First-principles data

compound & case & method & remark & quadrupole coupling C_Q of ¹⁷O [MHz] \\
\hline
amorphous phase of In-Ga-Zn-O with 1:3:2 cation stoichiometry & O atom (bonded to 2 In, 1 Ga and 1 Zn; 2.54 Å from the defect) at interstitial H (charge +1; as a hydroxyl; nearest metals Ga at 2.5 Å, Zn at 2.6 Å, Zn at 2.6 Å, Zn at 2.7 Å and Zn at 2.7 Å) & LAK on r2SCAN geometries & such values missed their lab check; a learned potential made the glass & -3.08 \\
glassy In2O3 & O atom (bonded to 3 In at 2.07 to 2.14 Å), pristine structure from quench run 3 & r2SCAN with semicore states & such values missed their lab check; a learned potential made the glass & 1.31 \\